Fe2TaO5 [P-1]; r2SCAN+U, with HSE06's ε∞; highest vibration at Γ, with the longitudinal shift 817 cm⁻¹; largest principal refractive index 2.33
triclinic Ti2Ta3V3O16 (titanium tantalum vanadium oxide) [P1]; r2SCAN, with HSE06's ε∞; highest vibration at Γ, with the longitudinal shift 857 cm⁻¹; largest principal refractive index 2.36
Cr2O3 [R-3c]; r2SCAN+U, with HSE06's ε∞; highest vibration at Γ, with the longitudinal shift 747 cm⁻¹
tetragonal Ta2MoO6 (tantalum molybdenum oxide) [P42/mnm]; r2SCAN, with HSE06's ε∞; highest vibration at Γ, with the longitudinal shift 861 cm⁻¹; largest principal refractive index 3.49
Na2CuTiO4 [C2/m]; r2SCAN+U, with HSE06's ε∞; highest vibration at Γ, with the longitudinal shift 688 cm⁻¹
Cu2NiTiO4 [C2/m]; r2SCAN+U, with HSE06's ε∞; highest vibration at Γ, with the longitudinal shift 758 cm⁻¹; static birefringence 4.39
hexagonal GdB3O6 [P-6c2]; r2SCAN, with HSE06's ε∞; highest vibration at Γ, with the longitudinal shift 1533 cm⁻¹
orthorhombic Sr4CrV3O12 (strontium chromium vanadium oxide) [Cmmm]; r2SCAN+U, with HSE06's ε∞; highest vibration at Γ, with the longitudinal shift 793 cm⁻¹; largest principal refractive index 2.51